DFT results

Compound  Symmetry  Theory  Volume [Å³/atom]
alpha-nitrogen (N)  -  MACE-MPA-0+D3(BJ) (machine-learned potential)  23.0
Ti$_2$MoS$_4$Se$_2$  P$\bar{6}$m2  rVV10  20.6
AgCuZnSiTe$_4$  I$\bar{4}$  DFT-PBEsol  27.5
Sr$_2$AuBiO$_6$  C2/m  MACE-MPA-0+D3(BJ) (machine-learned potential)  15.3